Simulation summary

- α-cristobalite SiO2(101) with 4.9 single silanols per nm², reaction O-BCl(OH)* + H2O → O-B(OH)2* + HCl (co-reactant's ligand exchange; following O-H* + BCl3 → O-BCl2* + HCl and then O-BCl2* + H2O → O-BCl(OH)* + HCl; the grafted B is bonded to one O of the surface), 1.63 nm² cell: r2SCAN+rVV10 (remark: this method missed its lab check on barriers) activation barrier (from the adsorbed state) 0.43 eV, transition-state energy (relative to the separated reactants) -0.32 eV, reverse barrier (from the adsorbed products) 0.58 eV, overall barrier (largest rise from any state to a later one, desorption included) 0.48 eV
- amorphous Si3N4 with F and NH surface densities of 4.3 and 4.3 nm⁻², respectively, etch step (*N)2(*NH)SiF + H2O(g) → (*N)2SiF(OH)···*NH2 (H2O adding across the Si-N back bond (to *NH)), Si site, starting neighbours F 1.59 Å, N 1.69 Å, N 1.80 Å, N 1.84 Å, 1.16 nm² surface cell: rev-vdW-DF2//r2SCAN+rVV10 (remark: r2SCAN+rVV10 missed its lab check on barriers; its edge-sharing tetrahedra may be unusually reactive; one patch of a glass that a learned potential made; one site of one small amorphous model; the surface is metastable, as it has a lower form) activation barrier (from the adsorbed state) 1.87 eV, transition-state energy (relative to the separated reactants) 1.29 eV
- Ge(100)-(2×1), with one Br on each dimer atom, etch step (*Ge)2(*GeBr)GeBr + H2O(g) → (*Ge)2(*GeBr)Ge(OH) + HBr(g) (H2O replacing Br), 1.28 nm² cell: r2SCAN+rVV10 (remark: this method missed its lab check on barriers) activation barrier (from the adsorbed state) 1.15 eV, transition-state energy (relative to the separated reactants) 0.64 eV, reverse barrier (from the adsorbed products) 0.22 eV, overall barrier (largest rise from any state to a later one, desorption included) 1.21 eV
- Si(100)-(2×1) passivated with one F per dimer atom (two per dimer), etch step F(g) → F (on the site's own Sn), with none of the surface's bonds parted (the first reaction of F• near the Sn-Si back bond of (*Si)2SnF2; once the site has reacted with 1 F2; Sn in place of the reacting Si atom), 1.18 nm² surface cell: HSE06-D3(BJ)//r2SCAN+rVV10 (remark: this method missed its lab check on barriers; a barrierless path may exist; another bond may react more easily; its electronic state is in doubt; semilocal DFT tends to lower or remove radicals' barriers; the etchant has already bound at the start; the saddle may be that of another motion) activation barrier (from the start of the path) 0.09 eV, transition-state energy (relative to the separated reactants) -2.54 eV
- bare WO3(001) slab of the monoclinic polymorph, reaction WF6 → WF5* + F* (dissociative adsorption), 1.08 nm² surface cell: r2SCAN+rVV10 (remark: this method missed its lab check on barriers) activation barrier (from the adsorbed state) 0.42 eV, transition-state energy (relative to the separated reactants) -0.26 eV, reverse barrier 0.32 eV, overall barrier (largest rise from any state to a later one) 0.42 eV
- hydroxylated m-HfO2(001) with 7.6 bridging OH per nm², reaction O-H* + O-SiCl3* → (O)2SiCl2* + HCl (later ligand exchange; following O-H* + SiCl4 → O-SiCl3* + HCl; the grafted Si is bonded to two O and one OH of the surface), 1.06 nm² supercell: RPBE//r2SCAN+rVV10 (remark: r2SCAN+rVV10 missed its lab check on barriers; the forward barrier counts from a state in which a bond has already changed) activation barrier (from an intermediate) 0.86 eV, reverse barrier (from an intermediate) 0.72 eV, overall barrier (largest rise from any state to a later one, desorption included) 0.86 eV
- hydroxylated Al2O3(0001) of the α phase, with 15.3 bridging OH groups per nm², reaction O-H* + Al(iPr)3 → O-Al(iPr)2* + C3H8 (first ligand exchange), 1.37 nm² supercell: RPBE//r2SCAN+rVV10 (remark: r2SCAN+rVV10 missed its lab check on barriers; the saddle covers only part of the step) activation barrier (from the adsorbed state) 0.72 eV, transition-state energy (relative to the separated reactants) 1.30 eV, reverse barrier (from the adsorbed products) 2.62 eV, overall barrier (largest rise from any state to a later one, desorption included) 1.30 eV
- otherwise clean GaAs(110) surface, reaction AsH3(g) + CH3* → AsH2* + CH4(g) (exchange with a surface group; the molecule's H atom bonds to the surface group's C atom, and the rest of the molecule stays on the surface) at a surface Ga atom, adjacent As-H group, surface supercell of 1.35 nm²: HSE06-D3(BJ)//r2SCAN+rVV10 (remark: not checked against measurements) activation barrier (from the adsorbed state) 1.06 eV, transition-state energy (relative to the separated reactants) 0.15 eV, reverse barrier (from the adsorbed products) 1.45 eV